1. Cr$_2$GaC MAX phase in P6$_3$/mmc, No. 194, [1$\bar{1}$00] axis strained uniaxially by +1.5%: PW91 density of states N(E) averaged over approximately E$_F$ ± 0.2 eV 0.852 states/eV per atom
2. SnCdZnO$_3$ (tin cadmium zinc oxide) in Imm2, No. 44: DFT-PBE density of states N(E) averaged over approximately E$_F$ ± 0.2 eV 0.127 states/eV per atom
3. FeB-type TiSi in Pnma, -1% uniaxial strain along [010]: DFT-PBEsol density of states N(E) averaged over approximately E$_F$ ± 0.2 eV 0.310 states/eV per atom, strain energy 1.082 meV atom⁻¹, longitudinal stress in uniaxial tension (+) or compression (−) -2.212 GPa
4. TiNbCo$_6$ intermetallic in P4/mmm, No. 123: WC density of states N(E) averaged over approximately E$_F$ ± 0.2 eV 1.122 states/eV per atom
5. YVCoAu intermetallic in Amm2, No. 38, at 10 gigapascals: DFT-PBEsol density of states N(E) averaged over approximately E$_F$ ± 0.2 eV 0.704 states/eV per atom, mean magnitude of the group velocity on the Fermi surface 2.182 10⁵ m/s
6. Ca$_2$Mg$_2$HfScGe$_4$ in Amm2, No. 38, -1.6% (001) biaxial strain: PBEsol+SOC density of states N(E) averaged over approximately E$_F$ ± 0.2 eV 0.366 states/eV per atom
7. TiRe intermetallic in Cmmm, No. 65: DFT-PBE density of states N(E) averaged over approximately E$_F$ ± 0.2 eV 0.981 states/eV per atom, mean magnitude of the group velocity on the Fermi surface 4.579 10⁵ m/s
8. K2ZrMoSe6 in P4/mmm, at 6 GPa: DFT-PBE density of states N(E) averaged over approximately E$_F$ ± 0.2 eV 0.653 states/eV per atom
9. HfGeSi in Fdd2, No. 43, with the lattice vectors of TiGeSi: r²SCAN+SOC density of states N(E) averaged over approximately E$_F$ ± 0.2 eV 0.257 states/eV per atom
10. CuInS$_2$ (copper indium sulfide) in R$\bar{3}$m, No. 166: DFT-PBE (remark: doubtful) density of states N(E) averaged over approximately E$_F$ ± 0.2 eV 0.374 states/eV per atom
11. Zr2HfSnTe8, freestanding sheet: DFT-r2SCAN (remark: doubtful) density of states N(E) averaged over approximately E$_F$ ± 0.2 eV 0.260 states/eV per atom
12. Cu3Au-type LiAu$_3$: LDA+SOC (remark: doubtful) density of states N(E) averaged over approximately E$_F$ ± 0.2 eV 0.275 states/eV per atom
13. HfZr2CN2 in P-3m1: DFT-PBE density of states N(E) averaged over approximately E$_F$ ± 0.2 eV 0.287 states/eV per atom
14. NbZr3Si4 in Pmmm: DFT-PBE density of states N(E) averaged over approximately E$_F$ ± 0.2 eV 0.522 states/eV per atom
15. CoPt$_2$RuSi$_4$ (cobalt platinum ruthenium silicide) in Pm, No. 6, at 6 gigapascals: LDA (VWN) density of states N(E) averaged over approximately E$_F$ ± 0.2 eV 0.296 states/eV per atom, largest single-site spin moment (m$_{max}$) 0.000 μB
16. PtGe3SeSTe2 in No. 6: RPBE density of states N(E) averaged over approximately E$_F$ ± 0.2 eV 0.359 states/eV per atom
17. PdPtGeSi in Pm, No. 6: SCAN density of states N(E) averaged over approximately E$_F$ ± 0.2 eV 0.239 states/eV per atom
18. ZrNb$_3$ intermetallic in P2/m, No. 10: DFT-PBEsol density of states N(E) averaged over approximately E$_F$ ± 0.2 eV 1.522 states/eV per atom, mean magnitude of the group velocity on the Fermi surface 3.518 10⁵ m/s
19. B2 WMo in Pm$\bar{3}$m, No. 221, initialized in the CsCl-type phase: DFT-PBE density of states N(E) averaged over approximately E$_F$ ± 0.2 eV 0.529 states/eV per atom
20. HfZrTi$_2$Si$_4$ (hafnium zirconium titanium silicide) in Pmmm, No. 47, at 12 gigapascals: vdW-DF-C09 density of states N(E) averaged over approximately E$_F$ ± 0.2 eV 0.484 states/eV per atom
21. PtSeTe in P3m1, +2% uniaxial strain along [1-100], other dimensions held: r²SCAN+D3(BJ) density of states N(E) averaged over approximately E$_F$ ± 0.2 eV 0.288 states/eV per atom, mean magnitude of the group velocity on the Fermi surface 4.944 10⁵ m/s, strain energy 4.730 meV atom⁻¹, longitudinal stress in uniaxial tension (+) or compression (−) 3.348 GPa
22. PtGe (platinum germanide) in R3m, No. 160, with the lattice vectors of SnGe: DFT-PBE density of states N(E) averaged over approximately E$_F$ ± 0.2 eV 0.597 states/eV per atom
23. H-phase Ti$_2$AlN, -1% (0001) biaxial strain: DFT-PBEsol density of states N(E) averaged over approximately E$_F$ ± 0.2 eV 0.453 states/eV per atom, strain energy 2.949 meV atom⁻¹, average in-plane stress (σ$_{xx}$ + σ$_{yy}$)/2 (tensile > 0) -3.619 GPa
24. ThSi (thorium silicide) in Pnma, No. 62: r²SCAN+SOC density of states N(E) averaged over approximately E$_F$ ± 0.2 eV 0.550 states/eV per atom
25. CrP (chromium phosphide) in P6$_3$/mmc, No. 194, with the lattice vectors of CrAs: DFT (LDA) density of states N(E) averaged over approximately E$_F$ ± 0.2 eV 0.639 states/eV per atom, spin polarisation near the Fermi level 26.42 %, largest single-site spin moment (m$_{max}$) 2.544 μB
26. GeTa$_3$C$_3$Sn in R3m, No. 160: DFT-PBE density of states N(E) averaged over approximately E$_F$ ± 0.2 eV 0.517 states/eV per atom
27. hexagonal Ni$_2$In in P6$_3$/mmc, No. 194: DFT-r2SCAN (remark: doubtful: the average over energy may be far from the value at the Fermi level itself, and can even change the other way) density of states N(E) averaged over approximately E$_F$ ± 0.2 eV 0.578 states/eV per atom
28. Ge4Si3C in P3m1: DFT-r2SCAN density of states N(E) averaged over approximately E$_F$ ± 0.2 eV 0.078 states/eV per atom
29. Rh$_3$Co$_7$ intermetallic in P3m1, No. 156, (0001)-plane biaxial strain: +2%, cell clamped out of plane: DFT (LDA) density of states N(E) averaged over approximately E$_F$ ± 0.2 eV 1.172 states/eV per atom, spin polarisation near the Fermi level -18.18 %, largest single-site spin moment (m$_{max}$) 1.729 μB
30. Ga4O in P-43m, on the lattice of Ga4N: r²SCAN+rVV10 density of states N(E) averaged over approximately E$_F$ ± 0.2 eV 0.516 states/eV per atom
31. Si$_5$CGe$_4$ in I$\bar{4}$m2, No. 119: vdW-DF-C09 density of states N(E) averaged over approximately E$_F$ ± 0.2 eV 0.068 states/eV per atom
32. V$_2$RuCoSi$_2$ (vanadium ruthenium cobalt silicide) in R$\bar{3}$m, No. 166, (0001)-plane biaxial strain: -1.5%, cell clamped out of plane: DFT-PBE density of states N(E) averaged over approximately E$_F$ ± 0.2 eV 0.912 states/eV per atom